Calculated properties

magnesium telluride (MgTe) (Fm$\bar{3}$m) by M06-SX -> median of the energy distribution of optical transitions 5.234 eV
YScTa$_{2}$O$_{8}$ (P2) by GW (G0W0@r²SCAN) -> median of the energy distribution of optical transitions 10.30 eV
Cu2ZnGa2S5 (Cm) by mTASK -> median of the energy distribution of optical transitions 7.197 eV
MgZn$_{2}$Se$_{2}$Te (Cm) by DFT-r2SCAN -> median of the energy distribution of optical transitions 5.662 eV
In$_{2}$Ga$_{3}$BAs$_{6}$ (Pm) by DFT-r2SCAN -> median of the energy distribution of optical transitions 3.991 eV
AgBS$_{2}$ (R3c) by mBEEF -> median of the energy distribution of optical transitions 6.416 eV
FrAg$_{3}$S$_{2}$ (P$\bar{3}$m1) by DFT-r2SCAN -> median of the energy distribution of optical transitions 5.172 eV
Li$_{5}$ReN$_{4}$ (Pmmn), technetium-on-rhenium substitution, 1 of 4 replaced by TASK -> median of the energy distribution of optical transitions 6.872 eV